DFT results

r²SCAN predicts that Cr23C6-type Fe23B6 (Fm-3m) has a crystal density of 7.44 g/cm^3, a decomposition energy (negative if stable) of 33 meV per atom, a cohesive energy of the solid of 5.10 eV per atom and a Fermi-level density of states of 0.51 per eV per atom. As measured, it has a density of 7.38 g/cm³ (theoretical density).